Computed values

* Hf₆Co₅Ru (Immm): r2SCAN sizes of spin moments (with spin-orbit coupling, Hf) 0.16 μB, sizes of spin moments (with spin-orbit coupling, Co) 1.43 μB, sizes of spin moments (with spin-orbit coupling, Ru) 0.26 μB, net spin moment (with spin-orbit coupling) 4.93 μB per formula unit
* Na₃Ca₂UTe₆ (C2/m): r²SCAN+rVV10 sizes of spin moments (with spin-orbit coupling, U) 1.53 μB
* Ba₁₀CuZn₄W₅O₃₀ (C2/m): r2SCAN sizes of spin moments (with spin-orbit coupling, Cu) 0.70 μB, net spin moment (with spin-orbit coupling) 1.00 μB per formula unit
* YUCl₆ (R-3): r²SCAN+U sizes of spin moments (with spin-orbit coupling, U) 2.62 μB, net spin moment (with spin-orbit coupling) 2.90 μB per formula unit